Calculated properties

According to HSE06, Cu1 Li1 O6 Ta2 [R3] has a high-frequency dielectric constant ε$_{∞}$ of 5.01, a frequency of the lowest Γ-point optical mode of 79 cm-1 and a highest zone-centre vibrational frequency including the LO shift of 916 cm-1. At the r2SCAN level, Bi1 La1 O2 Se1 [Cmcm] shows a high-frequency dielectric constant ε$_{∞}$ of 7.22. At the r2SCAN level, Dion–Jacobson RbLaTa$_{2}$O$_{7}$ shows a high-frequency dielectric constant ε$_{∞}$ of 3.85, a frequency of the lowest-lying optical mode of 38 cm-1, a highest zone-centre vibrational frequency including the LO shift of 930 cm-1, a greatest of the three principal refractive indices of 2.01 and a maximum principal value of the tantalum Born effective charge tensor of 6.54 e. According to r2SCAN, Cs2 Po1 S1 Se1 [C2/m] has a high-frequency dielectric constant ε$_{∞}$ of 5.99, a frequency of the lowest Γ-point optical mode of 20 cm-1, a highest zone-centre vibrational frequency including the LO shift of 229 cm-1 and a mean polar phonon frequency of 23 cm-1.